| compound | space group | theory | result |
|---|---|---|---|
| Ta2Zn4N | P-6 | r²SCAN | cell volume per atom 13.8 Å³ per atom |
| RbSr2AsI2 | P63/mmc | r²SCAN | cell volume per atom 39.8 Å³ per atom |
| MgPdC | P3, #143 | r²SCAN | cell volume per atom 13.5 Å³ per atom |
| Sr3PtN2S2 | Cm | r²SCAN | formation energy -1.45 eV/atom |
| CuCo3O4 | C2/m | r2SCAN+U | formation energy -1.09 eV/atom |
| Rb4Ge3SiTe6 | P21 | r2SCAN+rVV10 | D_calc 4.34 g/cm³; energy above the convex hull of competing phases 156 meV per atom; cohesive energy 3.03 eV/atom |
| Zr3BN5 | P-6 | r²SCAN | magnetic moment per atom 0.00 μB per atom |
| Ti2Zn5Si | Pbam | the learned potential PET-MAD, at its own relaxed structure and not DFT's | volume V after geometry optimisation with a machine-learned force field 14.94 Å³ per atom; MLIP formation energy (MLIP-relaxed structures) -0.146 eV/atom; energy relative to competing phases from a machine-learning potential at its own optimized geometries 198 meV per atom |
| Mg3Fe9O15N | R3m, #160 | r²SCAN | cell volume per atom 10.6 Å³ per atom |
| LiMg2CoFeS5 | P3m1, #156 | r²SCAN | cell volume per atom 18.1 Å³ per atom |
| Li6TiSi | Pmmn, #59 | r²SCAN | cell volume per atom 19.4 Å³ per atom |
| SrSn2O5 | Cmmm, #65 | r²SCAN | formation energy -2.12 eV/atom |